DFT results

At the B3LYP-D4/C-PCM with 12 explicit outer waters level, aqueous [Ga(H3SiO4)(H2O)5]²⁺ (octahedral, singlet, ligand bound by 1 O, protonated at O ×3; ligand, in any protonation state: silicate) shows a mean Ga–O_ligand bond distance of 1.912 Å, an average Ga–OH₂ bond length of 2.025 Å, a number of hydrogen bonds donated to outer-sphere water molecules of 11 and a count of accepted hydrogen bonds from outer-sphere water of 2.
At the B3LYP-D4/C-PCM with 12 explicit outer waters level, Ga(NO3)2(H2O)4⁺ (aq) (octahedral, singlet, ligand bound by 2 O; ligand, in any protonation state: nitrate) shows a mean Ga–O_ligand bond distance of 2.034 Å, an average Ga–OH₂ bond length of 1.980 Å, a number of hydrogen bonds donated to outer-sphere water molecules of 6 and a count of accepted hydrogen bonds from outer-sphere water of 4.
According to B3LYP-D4/C-PCM with 12 explicit outer waters, Ga(HO2)2(H2O)4⁺ (aq) (octahedral, singlet, ligand bound by 2 O, protonated at O ×2; ligand, in any protonation state: peroxide) has a mean Ga–O_ligand bond distance of 1.937 Å, an average Ga–OH₂ bond length of 2.040 Å, a number of hydrogen bonds donated to outer-sphere water molecules of 8 and a count of accepted hydrogen bonds from outer-sphere water of 3.